hexagonal tantalum(III) nitride [P-62m]; PBE; cell length a: 5.231 Å; unit cell dimension c: 2.924 Å; theoretical density: 14.02 g cm⁻³; mean nearest-neighbour distance: 2.094 Å; min. internuclear distance: 2.053 Å [experiment: a = 5.191, c = 2.906 Å (ε, hexagonal), density 13800 kg/m³, or 13.8 g/cm³ (ε, hexagonal)]
GaAlSeS, 2D slab; PBE+D3; alloy formation energy referenced to the corresponding Ga2SeS and Al2SeS sheets: -31.51 meV/atom
CrCl3, sheet; r2SCAN (remark: doubtful: it includes the strain energy of another functional's geometry); formation energy per atom: -1.51 eV per atom
(11-20) trigonal Al3P2As surface [P3m1], 7.8 Å thin film; PBEsol; electron affinity: 4.44 eV